Simulation summary

(110)-oriented Si with an otherwise H-saturated surface, reaction CH3* + H* → CH4(g) (recombinative desorption) at two top atoms that face each other across a trough (Si-CH3 and Ge-H), 1.25 nm² cell / transition-state theory on HSE06-D3(BJ)//r²SCAN+rVV10 (remark: r2SCAN+rVV10 missed its lab check on barriers) / log10 of the rate constant of crossing the barrier in s⁻¹ (from the start of the path, 400 °C) -6.5 / log10 of the rate constant of crossing the barrier in s⁻¹ (from the start of the path, 600 °C) -2.0 / log10 of the rate constant of crossing the barrier in s⁻¹ (from the start of the path, 800 °C) 0.8 / log10 of the rate constant of crossing the barrier in s⁻¹ (from the start of the path, 1000 °C) 2.8